Simulation summary

monoclinic Ca2W3O8 in Cm | strained cells' levels (r²SCAN, without spin-orbit coupling) | deformation potential Ξ of the conduction band: 0.8 eV
γ-In2Se3 | strained cells' levels (r²SCAN, without spin-orbit coupling) | deformation potential Ξ of the conduction band: 2.0 eV
rhombohedral BiInGe2Te6 in R3, temperature: 900, bands: hse06, carriers: electrons, doping: 19 | strained cells' levels (r²SCAN, without spin-orbit coupling) | deformation potential Ξ of the conduction band: 0.9 eV
HgCd3Se8 in R-3, temperature: 600, bands: hse06, carriers: electrons, doping: 19 | strained cells' levels (r²SCAN, without spin-orbit coupling) | deformation potential Ξ of the conduction band: 3.1 eV
cubic Y3Au3Sb4 in I-43d, temperature: 300, bands: hse06, carriers: electrons, doping: 19 | strained cells' levels (r²SCAN, without spin-orbit coupling) | deformation potential Ξ of the conduction band: 1.2 eV
rhombohedral Co3RhSn3Ge3Te6 in R3 | strained cells' levels (r²SCAN, without spin-orbit coupling) | deformation potential Ξ of the conduction band: 2.5 eV
triclinic KMo2O4 in P-1, temperature: 900, bands: hse06, carriers: electrons, doping: 19 | strained cells' levels (r²SCAN, without spin-orbit coupling) | deformation potential Ξ of the conduction band: 1.7 eV
Pd3TeO6 in C2/m, temperature: 900, bands: hse06, carriers: electrons, doping: 19 | strained cells' levels (r²SCAN, without spin-orbit coupling) | deformation potential Ξ of the conduction band: 7.8 eV